| compound | system | method | remark | result |
|---|---|---|---|---|
| H2S adsorbed on fluorinated MgO(111), with 13.1 bridging F per nm² | coverage 1.09 per nm², intact | RPBE-D3//r2SCAN+rVV10 | not checked against measurements | adsorption energy, negative when adsorption is favourable -0.17 eV |
| adsorbed WI₃ on W(110) | - | RPBE//rev-vdW-DF2 | the same calculation in rev-vdW-DF2 missed its lab check; a bond is so stretched that an adsorbate may be little more than its pieces; some starts fell apart, so it may be short-lived | surface binding energy of the adsorbate, Eb (negative if bound) -5.57 eV; formation energy relative to W(s), HI(g) and H₂(g) -4.19 eV |
| BuNH2 adsorbed on amorphous Al2O3 with 7.2 OH per nm² | coverage 0.90 per nm², intact | r2SCAN+rVV10 | not checked against measurements; one small patch, and a learned potential made the glass; the surface is metastable, as it has a lower form | adsorption energy, negative when adsorption is favourable -1.68 eV |
| acetic acid (CH3COOH) on pristine TiN(100) | coverage 0.86 per nm², intact | RPA@PBEsol//r2SCAN+rVV10 | not checked against measurements; the program warned about an electronic state | adsorption energy, negative when adsorption is favourable -0.92 eV |
| HCl on Ge(111) terminated by one Cl atom per surface Ge atom | coverage 0.80 per nm², intact | ωB97M-V//r2SCAN+rVV10 | not checked against measurements | adsorption energy, negative when adsorption is favourable -0.15 eV |
| HfCl₄ adsorbed on the clean GaN(10-10) surface | coverage 1.01 per nm², intact | RPBE-D3//r2SCAN+rVV10 | not checked against measurements | adsorption energy, negative when adsorption is favourable -3.29 eV |
| AlMe3 adsorbed on bare amorphous InGaZnO4 | coverage 0.86 per nm², intact | RPBE-D3//r2SCAN+rVV10 | not checked against measurements; one small patch, and a learned potential made the glass; counts from the monomer, though the vapour can be largely dimers; at best metastable, as a reacted form is lower in r2SCAN+rVV10 | adsorption energy, negative when adsorption is favourable -1.92 eV |
| aniline adsorbed on amorphous SiO2 with 4.1 OH per nm² | coverage 0.69 per nm², intact | ωB97M-V//r2SCAN+rVV10 | the same calculation in r2SCAN+rVV10 missed its lab check; one small patch, and a learned potential made the glass; the surface is metastable, as it has a lower form | adsorption energy, negative when adsorption is favourable -1.17 eV |
| CpH adsorbed on bare Mo(110) | coverage 0.89 per nm², intact | rev-vdW-DF2 | the same calculation in r2SCAN+rVV10 missed its lab check | adsorption energy, negative when adsorption is favourable -2.53 eV |
| atomic Cl adsorbed on Al-terminated θ-CuAl2(001) precovered with 9.6 Cl per nm² | 1.46 nm² cell | r2SCAN+rVV10//rev-vdW-DF2 | the same calculation in rev-vdW-DF2 missed its lab check on clean surfaces; the surface itself rearranges; an adsorbed state may be short-lived; the layer has a lower arrangement that the search missed; may include a further rebuilding of the surface | surface binding energy of the adsorbate, Eb (negative if bound) -3.49 eV; adsorption energy relative to that on the clean surface (positive = destabilized) 0.42 eV |
| Ir(acac)(CO)2 adsorbed on Ir(111) precovered with 7.4 O per nm² | 1.61 nm² cell, acac: acetylacetonate | optB88-vdW//rev-vdW-DF2 | the same calculation in rev-vdW-DF2 missed its lab check on clean surfaces | surface binding energy of the adsorbate, Eb (negative if bound) -1.46 eV; adsorption energy relative to that on the clean surface (positive = destabilized) 1.54 eV |
| GaCl₃ adsorbed on H-terminated Si(100)-(2×1) with one H per dimer atom | coverage 0.85 per nm², intact | RPBE-D3//r2SCAN+rVV10 | not checked against measurements; counts from the monomer, though the vapour can be largely dimers; at best metastable, as a reacted form is lower in r2SCAN+rVV10 | adsorption energy, negative when adsorption is favourable -0.56 eV |
| pyrrole adsorbed on fluorinated monoclinic HfO2(-111), with 18.3 F per nm² | coverage 0.76 per nm², intact | RPBE-D3//r2SCAN+rVV10 | not checked against measurements; the surface is metastable, as it has a lower form; a bond of the surface opens | adsorption energy, negative when adsorption is favourable -0.54 eV |
| SiMe3F adsorbed on hydroxylated monoclinic ZrO2(-111), with 4.5 bridging OH per nm² | coverage 0.75 per nm², intact | rev-vdW-DF2//r2SCAN+rVV10 | not checked against measurements; at best metastable, as a reacted form is lower in r2SCAN+rVV10 | adsorption energy, negative when adsorption is favourable -0.69 eV |
| Cr(CO)₆ on 2×1-reconstructed Si₀.₅Ge₀.₅(100) with both atoms of each dimer capped by one H | coverage 0.82 per nm², intact | RPBE-D3//r2SCAN+rVV10 | not checked against measurements; one random arrangement of the alloy | adsorption energy, negative when adsorption is favourable -0.39 eV |
| H₂O* on Co/Si-terminated CoSi(100) | - | optB88-vdW//rev-vdW-DF2 | the same calculation in rev-vdW-DF2 missed its lab check | surface binding energy of the adsorbate, Eb (negative if bound) -0.68 eV |